| formula | symmetry | system | theory | remark | result | expt. |
|---|---|---|---|---|---|---|
| tetragonal Zr2N2O | I4/mmm, tetragonal | - | MACE-MPA-0 (machine-learned potential) | - | mean atomic volume 18.3 Å³ per atom | - |
| ZrV2W3 | Cmmm | - | DFT-LDA | - | theoretical density 13.56 g cm⁻³; mean NN distance 2.592 Å; a-axis lattice constant 3.092 Å; b lattice parameter 4.494 Å; unit-cell edge length c 13.12 Å; average nearest-neighbor distance at the 14-coordinate Zr site 3.001 Å | - |
| orthorhombic barium strontium titanium oxide (Ba2SrTi3O9) | Cmmm, orthorhombic | - | GGA-PBE | - | electron effective mass m* 0.55 m₀ | - |
| BAl7N8 | P3m1 | - | GGA-PBE | - | electron effective mass m* 0.38 m₀ | - |
| trigonal BAl5N5As | P3m1, trigonal | - | rVV10 | - | theoretical density 3.347 g cm⁻³; mean NN distance 1.882 Å; a-axis lattice constant 3.014 Å; unit-cell edge length c 18.33 Å; average nearest-neighbor distance at the 3-coordinate B site 1.809 Å | - |
| monoclinic Al4P3As | Cm, monoclinic | - | PET-OMat-S (machine-learned potential) | - | ΔE_f -0.59 eV atom⁻¹ | - |
| Ta2NbN3 | P3 | - | PW91 | doubtful: it includes the strain energy of another functional's geometry | ΔE_f -1.21 eV atom⁻¹ | - |
| orthorhombic molybdenum tungsten telluride (Mo3WTe8) | Imm2, orthorhombic | - | rev-vdW-DF2 | - | ΔE_f -0.21 eV atom⁻¹ | - |
| PbSeO3 | - | sheet, -1.5% biaxial strain in its plane | r2SCAN+SOC | doubtful | electron effective mass m* 2.19 m₀ | - |
| trigonal Ge3Si2C | P3m1, trigonal | -1.5% biaxial strain parallel to (0001) | GGA-PBE | - | near-Fermi-level density of states (DOS, window half-width ≈ 0.2 eV) 0.099 states/eV per atom | - |
| hexagonal Ti-Mn-Sn compound Ti3Mn3Sn2 | P-6m2, hexagonal | - | revTPSS | doubtful | magnetic moment 0.50 μB/atom | - |
| monoclinic Sb4S4BrI3 | Pm, monoclinic | [001] axis strained by +1%, remaining dimensions unchanged | PBE+D3 | - | calculated bandgap 1.44 eV | - |
| zinc blende GaN | F-43m, cubic | +1% biaxial strain parallel to (110) | GGA-PBEsol | - | m_h* (harmonic average over directions) 0.343 m₀; strain energy per atom 2.757 meV atom⁻¹; direction-averaged in-plane stress σ_ip (positive for tension) 3.976 GPa | unstrained GaN (wurtzite, P63mc): hole mass 0.8 m_e |
| monoclinic magnesium zinc oxide (Mg2Zn3O5) | Cm, monoclinic | strained +1.5% in shear between [010] and [001] | PBEsol+D3(BJ) | - | electron effective mass m* 0.24 m₀ | - |
| monoclinic WMo3S3Te5 | Cm, monoclinic | - | rVV10 | - | mean atomic volume 23.6 Å³ per atom | - |
| hexagonal GeTe | P6_3/mmc, hexagonal | - | GGA-PBE | - | theoretical density 5.989 g cm⁻³; mean NN distance 3.031 Å; a-axis lattice constant 4.192 Å; unit-cell edge length c 7.296 Å; shortest distance between germanium and a neighbouring atom 3.031 Å | GeTe (rhombohedral, low-temperature, R3m): density 6.2 g/cm³ (experimental density) |
| orthorhombic iron copper oxide (FeCuO4) | Amm2, orthorhombic | - | DFT-LDA | - | near-Fermi-level density of states (DOS, window half-width ≈ 0.2 eV) 0.846 states/eV per atom; degree of spin polarisation around E_F -20.58 %; maximum atom-resolved spin moment 1.365 μB | - |
| tetragonal Nb-W-Mo compound Nb2WMo2 | I4/mmm, tetragonal | [100] axis strained by -4.5%, remaining dimensions unchanged | LAK | - | calculated bandgap 0.00 eV | - |
| trigonal magnesium copper telluride (MgCuTe2) | P3m1, trigonal | - | PET-OMat-S (machine-learned potential) | - | bulk modulus B_0 40 GPa | - |
| orthorhombic CdZnGeO4 | Imma, orthorhombic | - | DFT-LDA | - | electron effective mass m* 0.20 m₀ | - |
| orthorhombic SiGe9 | Imm2, orthorhombic | - | HSEsol | doubtful: the step to a band edge, which was taken from another method's bands, may not hold here | calculated bandgap 0.83 eV | - |
| tetragonal Fe-Pt compound Fe4Pt | I4/mmm, tetragonal | - | PET-OMat-S (machine-learned potential) | - | mean atomic volume 12.7 Å³ per atom | - |
| orthorhombic BiOBr | Pnma, orthorhombic | +2.25% biaxial strain parallel to (001) | r²SCAN | - | static dielectric constant 30.6 | - |
| ScCu2GaO4 | P-3m1 | - | GGA-PBEsol | - | bulk modulus B_0 154 GPa | - |